Calculations on RbSc5Te8 in C2/m (temperature: 300) with Boltzmann equation in PET-MAD, on a structure that the potential relaxed and DFT didn't yield a κC/(κP + κC) at 300 K (phonon BTE, ML potential) of 16 %, a fraction of the scattering of heat-carrying phonons arising from four-phonon (4ph) processes at 300 K in a Boltzmann transport calculation with a machine learning interatomic potential (MLIP) of 14 % and a mean free path above which phonons carry half of the heat at 300 K (Boltzmann transport, machine-learned potential) of 6.3 nm.